{"formula": "P-3m1 AgScSe2(0001) on Cmcm Ta3N5(001)", "xc": "r²SCAN+rVV10", "work of separation [J/m²]": 1.35, "shortest distance across [Å]": 2.18, "interface dipole [eV]": -0.316}
{"formula": "AuAl2/AlSb(001) metal-semiconductor junction", "xc": "r²SCAN with HSE06 band edges", "remark": "this method failed a lab check: a barrier's change between two contacts on one III–V crystal; this method failed a lab check: a barrier's change between two nitrides or other such compounds on Si or Ge", "electron barrier [eV]": 0.932, "hole barrier [eV]": 0.639}
{"formula": "RbSmO2(0001) deposited on SnS2(0001)", "xc": "r²SCAN+rVV10 with HSE06 band edges", "remark": "4f levels left out", "valence offset (film less substrate) [eV]": 1.21, "conduction offset (film less substrate) [eV]": 3.81}
{"formula": "CuAl(10-1) on top of RbDyO2(10-14)", "xc": "r²SCAN+rVV10", "shortest distance across [Å]": 1.81, "interface dipole [eV]": 3.65}
{"formula": "AuSn4(010) contact to BiO2(11-1)", "xc": "r²SCAN+rVV10 with HSE06 band edges", "remark": "this method failed a lab check: a barrier's change between two metals on one substrate", "electron barrier [eV]": 0.249, "hole barrier [eV]": 2.06}
{"formula": "CaCd/amorphous Al2O3", "xc": "r2SCAN", "remark": "a learned potential made the glass; this method failed a lab check: effective work function on HfO₂", "effective work function [eV]": 3.33}
{"formula": "F-43m InP(110) on I-42d CdGeAs2(110)", "xc": "r²SCAN+rVV10", "work of separation [J/m²]": 1.50, "shortest distance across [Å]": 2.36, "interface dipole [eV]": 0.000422}
{"formula": "PdSb2(110) on top of In4Te3(010)", "xc": "r²SCAN+rVV10", "shortest distance across [Å]": 2.66, "interface dipole [eV]": -0.0152}